First-principles data

[HSE06] Tl2AgSb (space group Amm2), at 1 GPa: calculated electronic band gap = 0.00 eV
[r2SCAN+rVV10] Ti6NiAl (space group Pm-3), biaxially strained by +1% in the (001) plane: average DOS within approximately ±0.2 eV of the Fermi level = 1.256 states/eV per atom, E(ε) − E(0) = 1.936 meV atom⁻¹, avg. in-plane stress (+ = tension) = 2.098 GPa
[r2SCAN] SnZnSSe (space group R3m): calculated electronic band gap = 0.60 eV
[HSE06] MgPbSnTe3 (space group P3m1), uniaxial strain ε = +3% along [0001]: calculated electronic band gap = 0.22 eV
[r2SCAN] LiBaOH (space group P4/nmm): calculated electronic band gap = 2.79 eV
[HSE06] ordered Cd0.8Zn0.2S (space group R3m), (0001) plane strained biaxially by +2.4%, remaining dimensions unchanged: calculated electronic band gap = 2.12 eV
[PBEsol] Pb2ZnS2Se (space group Cmc21): ΔH_f = -0.47 eV/atom
[AM05] CoCu2Al2 (space group I4/mmm): net magnetization = 0.30 μ_B/atom
[LDA] CB4Cl6O (space group R3m), at 1 GPa: average electron effective mass = 3.06 m₀
[rVV10] C22Cl14 (space group C2/m): cell volume per atom = 17.5 Å^3/atom
[DD-r2SCANH] COS (space group R3m), at 4.5 GPa: calculated electronic band gap = 6.98 eV
[r2SCAN] ordered Cd0.125Zn0.875O (space group P3m1): ΔH_f = -1.58 eV/atom
[r2SCAN] Ir12Co2Ni (space group I4/m), biaxially strained by +0.8% in the (001) plane (remark: doubtful): E(ε) − E(0) = 2.894 meV atom⁻¹, avg. in-plane stress (+ = tension) = 4.284 GPa
[HSEsol] K2TeBr4I2 (space group C2/m): calculated electronic band gap = 2.54 eV
[HSE12] HgMg4S5 (space group I-4), +1.5% uniaxial strain along [110]: calculated electronic band gap = 3.74 eV
[rev-vdW-DF2] VInSbF6 (space group P3), parallel spin alignment: maximum atom-resolved spin moment = 2.588 Bohr magnetons